orthorhombic Ni2InSb (space group #31) by vdW-DF (remark: doubtful: it relaxed to a cell whose proportions differ from the given one's by over 8%) => volume 18.5 Å3/atom